Simulation summary

We ran LAK ΔSCF on r²SCAN geometries on a Zn atom (neighbours O at 1.93, 1.98 and 2.08 Å; H at 1.60 Å; nearest metal Ga at 2.94 Å; 1.6 Å from the defect) at interstitial H (charge -1; as H on metal; nearest metals Zn at 1.6 Å, Zn at 1.7 Å, Ga at 2.7 Å, Zn at 3.1 Å and In at 3.1 Å) in low-density amorphous InGaZnO4 (5.24 g/cm³) (remark: not checked against measurements; a learned potential made the glass; usually not the lowest form at this charge; without the cell's charged background, about 0.2 eV higher per unit of positive charge) and found that its core-level Zn 2p binding-energy shift (relative to its element's mean in the defect-free film) is -0.44 eV.